Simulation summary

At the rev-vdW-DF2 level, atomic N on the W(110) surface (the most weakly bound atom of an adsorbed layer of 10.5 N atoms/nm² (6 per cell), with the others left on the surface, most stable site) shows a height of N above the clean surface's top atoms of 1.26 Å, a distance from N to the nearest W of 1.93 Å, a distance from N to the nearest other N of the layer of 2.76 Å and a Bader charge of N of -1.14 e.
According to r2SCAN, Ir_Al in ScAl (Pm-3m) has a Bader charge of Ir of -2.71 e, a magnetic moment of Ir of 0 μB, a relaxation volume of -6.3 Å³, a shortest Ir-Sc distance of 2.85 Å and a shortest Ir-Al distance of 3.40 Å.
At the harmonic transition-state theory on optB88-vdW//rev-vdW-DF2 level, C6H6(ad) → cyclo-CCHCHCHCHCH(ad) + H(ad) on iridium (100) (remark: the same calculation in rev-vdW-DF2 missed its lab check on barriers) shows a log10 of the forward rate constant in s⁻¹ (200 °C) of -1.0, a log10 of the forward rate constant in s⁻¹ (300 °C) of 1.4, a log10 of the forward rate constant in s⁻¹ (400 °C) of 3.1, a log10 of the backward rate constant in s⁻¹ (300 °C, per site at unit coverages) of 6.7 and a log10 of the reaction probability per collision from the gas (300 °C) of 0.0.
According to HSE06+rVV10 on r2SCAN+rVV10 geometries, one Sr atom on free-standing monolayer h-BN with a 21.8° tilt boundary of pentagons and heptagons, with N-N bonds (remark: not checked against measurements) has a barrier to pass through the sheet from where it lands (from above) of 4.70 eV and a barrier to pass through the sheet from where it lands (from below) of 5.41 eV.